DFT results

When LaSrAsS (space group R3m) is calculated with r2SCAN+D3(BJ)-ATM, the V/N is 28.7 Å^3/atom.

We ran BLYP on MgO2 (space group Cmcm) and found that its V/N is 11.1 Å^3/atom.

When NiPt2Cu (space group Pmmm) is calculated with HSE06, the V/N is 13.6 Å^3/atom.

When ordered GaAs0.25P0.25Sb0.5 (space group I-4) is calculated with PET-OMAD-S (machine-learned potential), the V/N is 24.6 Å^3/atom.